Within HSE06-D3(BJ)//r²SCAN+rVV10 with a CCSD(T) cluster correction, the etch step (*O)3Si(CH3) + HF(g) + HF(g) → (*O)3SiF + CH4(g) + HF(g) (HF replacing CH3, with a second HF as the proton's relay) on amorphous SiO2 with 4.1 Si-CH3 per nm² (at the Si that starts bonded to O at 1.62, O at 1.64, O at 1.67 and C at 1.85 Å, whose 1.85 Å bond breaks, 1.45 nm² cell) (remark: not checked against measurements; one patch of a glass that a learned potential made; one site of one small amorphous model) is found to have a co-adsorption energy of both molecules before reaction (negative if bound) of -0.77 eV.